When the Σ13 (431)[-111] symmetric tilt grain boundary in rock-salt MgO is calculated with PBEsol (remark: from thin grains and few k-points, so it can be tenths of an eV off), the highest occupied level relative to the bulk valence band maximum is 0.52 eV and the lowest empty level relative to the bulk conduction band minimum is -1.00 eV.
When the Σ35 (513)[11-2] symmetric tilt grain boundary in diamond-cubic Si is calculated with PBEsol (remark: from thin grains and few k-points, so it can be tenths of an eV off), the highest occupied level relative to the bulk valence band maximum is -0.04 eV and the lowest empty level relative to the bulk conduction band minimum is 0.21 eV.
We ran PBEsol on the Σ99 (557)[1-10] symmetric tilt grain boundary in diamond-cubic C (remark: from thin grains and few k-points, so it can be tenths of an eV off; a lower structure may exist; the cell has a built-in field) and found that its highest occupied level relative to the bulk valence band maximum is -0.26 eV and its lowest empty level relative to the bulk conduction band minimum is -0.21 eV.
When the Σ99 (771)[1-10] symmetric tilt grain boundary in diamond-cubic Ge is calculated with r²SCAN (remark: from thin grains and few k-points, so it can be tenths of an eV off; a lower structure may exist; may depend on the cell's size), the highest occupied level relative to the bulk valence band maximum is -0.05 eV and the lowest empty level relative to the bulk conduction band minimum is -0.38 eV.
We ran r²SCAN on the (112) twin boundary in monoclinic HfO2 (remark: from thin grains and few k-points, so it can be tenths of an eV off; the two grains' band edges are offset, which narrows the gap; a lower structure may exist) and found that its highest occupied level relative to the bulk valence band maximum is -0.02 eV and its lowest empty level relative to the bulk conduction band minimum is 0.13 eV.